formula & symmetry & case & method & remark & result \\
\hline
YNbSi (100) surface & I4/mmm, tetragonal & 5.9 Å thick & DFT (r2SCAN) & - & ⟨d$_{NN}$⟩ 2.766 angstrom; height difference between the highest and lowest nuclei in the film 4.051 angstrom; separation of the closest pair of atoms 2.650 angstrom \\
ordered Ba$_{0.8}$Ca$_{0.2}$F$_2$ & I4/m, tetragonal & - & DFT (LDA) & doubtful & direction-averaged hole mass m$_h$ (harmonic mean) 3.917 m₀ \\
Zn$_3$S$_2$Se & Pm, monoclinic & Zn-site Cd (Cd$_{\mathrm{Zn}}$) (site 4 of 6), 1 in every 12 substituted & HISS & - & calculated largest spacing between adjacent energy levels near the Fermi level 3.237 eV; calculated energy gap between occupied and unoccupied states 3.237 eV \\
BaNiO2 & - & slab cut parallel to the (100) plane, about 14 Å thick, with S for the outermost O & vdW-DF-cx & doubtful & ionization energy 3.60 eV \\
Li4SrAs2 & R-3m & Bi substituting for As, 1 in 14 & DFT-PBEsol & - & energy of substitution 0.86 eV \\
Mg$_4$Sc$_3$Ag (110) surface & P4/mmm, tetragonal & 9.8 Å thick & DFT (r2SCAN) & - & N(E) within ~0.2 eV of E$_F$ 0.965 states/eV per atom \\
Ca$_2$RhPt$_3$Si$_4$ & P-4m2, tetragonal & neutral Si vacancy (V$_{\mathrm{Si}}$) (site 1 of 3), 40-site supercell, all Δμ = 0 relative to the elemental phases & hybrid DFT (HSE06) & doubtful: it includes the strain energy of another functional's geometry & ΔE$_f$ 1.32 eV \\
Sn$_3$S$_4$Se$_2$ & C2/m, monoclinic & - & DFT (LDA) & doubtful & direction-averaged hole mass m$_h$ (harmonic mean) 0.625 m₀ \\
Mg2YAg & Cmcm & neutral Ag-on-Mg antisite, 32-atom cell & DFT (r2SCAN) & - & N(E) within ~0.4 eV of E$_F$ 0.585 states/eV per atom \\
kusachiite (Bi$_2$CuO$_4$) & - & Bi-site Sb (Sb$_{\mathrm{Bi}}$), 1 in every 8 substituted & DFT-PBEsol & not the ground state; doubtful: the moment doesn't fit the electron count, so bands are partly filled on this k-mesh & N(E) within ~0.4 eV of E$_F$ 0.166 states/eV per atom; spin polarization near the Fermi level 44.96 %; M$_{tot}$ per cell 3.833 μ_B; largest on-site spin moment 0.538 μ_B \\
Pd$_{12}$AgSn$_3$ & P4/mmm, tetragonal & Sn-site Cd (Cd$_{\mathrm{Sn}}$) (site 1 of 2), 1 in every 6 substituted & optPBE-vdW & - & N(E) within ~0.4 eV of E$_F$ 0.758 states/eV per atom \\
MgCdZnO$_3$ & P-4m2, tetragonal & neutral Zn vacancy (V$_{\mathrm{Zn}}$), 48 atoms/cell & r2SCAN+D3(BJ) & - & M$_{tot}$ per cell 2 μ_B; largest on-site spin moment 0.426 μ_B \\
monoclinic Au1 Cl2 K1(100) surface & No. 12 & 12.2 Å film & DFT (r2SCAN) & - & ionization energy 6.53 eV \\
TaW$_6$ (100) surface & I4/mmm, tetragonal & 6.3 Å thick & HSE03 & - & WF 4.07 eV \\
BaPt$_2$Sb$_2$ & C2/m, monoclinic & - & DFT (r2SCAN) & - & N(E) within ~0.2 eV of E$_F$ 0.542 states/eV per atom \\
full-Heusler TiRu$_2$Ge (110) surface & - & 10.6 Å thick & DFT-PBEsol & - & N(E) within ~0.2 eV of E$_F$ 0.489 states/eV per atom \\